Cd2TeS in P-4m2; PBEsol; ΔE_mix vs. F-43m CdTe and F-43m CdS 38.32 meV per atom